DD-PBE0 predicts that low-density amorphous InGaZnO4 (mass density 4.75 g/cm³) containing an H_i defect (168-atom supercell, sample 6) (remark: a learned potential made the glass; not checked against measurements) has a charge transition level ε(+1/-1) below the CBM using the lowest-energy site of each charge state (-1 state restricted to the hydride) of 0.07 eV and an energy separation EC − ET for the +1/-1 transition between the lowest-energy sites of the two charge states of 0.38 eV.